First-principles data

When the etch step I(g) → I (on the site's own Ge), with the surface's Ge-I parted (the first reaction of I• near the Ge-Si back bond of (*Si)GeI3) on Si(111):H with one H per top Si (1.15 nm² surface cell) is calculated with HSE06-D3(BJ)//r2SCAN+rVV10 with a ωB97M-V cluster correction (remark: not checked against measurements; without the halogen atom's spin-orbit coupling), the adsorption energy of the unreacted molecule (negative = exothermic) is -0.42 eV and the reaction energy relative to the separated reactants is -0.45 eV. When the reaction O-Mo(NtBu)2(NMe2)* + NH3 → O-Mo(NtBu)2(NH2)* + HNMe2 (co-reactant's ligand exchange; following O-H* + Mo(NtBu)2(NMe2)2 → O-Mo(NtBu)2(NMe2)* + HNMe2; the grafted Mo is bonded to one O of the surface) on hydroxylated (101) surface of α-cristobalite SiO2, 4.9 OH nm⁻², all single silanols (1.63 nm² surface cell) is calculated with rev-vdW-DF2//r2SCAN+rVV10 (remark: not checked against measurements), the precursor-state adsorption energy before reaction (negative = bound) is -0.65 eV, the energy change on going from the separated reactants to the separated products is 0.38 eV, the reaction energy from separated reactants to separated products, best site found is 0.32 eV, the reaction energy from separated reactants to adsorbed products, before desorption is -0.16 eV and the product desorption energy is 0.54 eV.